Compound & Symmetry & Case & Functional & Seebeck coefficient at 300 K (doping 1e+18 per cm³) [μV/K] & Seebeck coefficient at 300 K (doping 1e+19 per cm³) [μV/K] & Seebeck coefficient at 300 K (doping 1e+20 per cm³) [μV/K] & Seebeck coefficient at 300 K (doping 1e+21 per cm³) [μV/K] \\
\hline
lanthanum yttrium scandium oxide La$_{3}$YSc$_{4}$O$_{12}$ & Pm & conduction electrons & r2SCAN + SOC & -566 & -370 & -186 & -69 \\
Ag2HfAs2O6 & C2/m & holes & HSE06 + SOC & 492 & 297 & 124 & 37 \\